{"formula": "SiSn", "sg": "P3m1", "case": "+2.4% biaxial strain in the (10-10) plane, other dimensions held", "xc": "DFT-PBEsol", "remark": "doubtful", "electron-phonon coupling constant λ": 0.292, "electrons' mean free path at 300 K [nm]": 9.218}